Computed values

Crystal  Symmetry  Case  Method  E(ε) − E(0) [meV per atom]  Mean in-plane stress σ_∥ (positive = tensile) [GPa]
rock salt ScN  -  +4.5% biaxial strain in the (001) plane  SevenNet-0 (machine-learned potential)  43.44  13.35
ordered AlSe0.5S0.5  P3m1  -0.8% biaxial strain in the (0001) plane  PBE+D3(BJ)  1.211  -1.027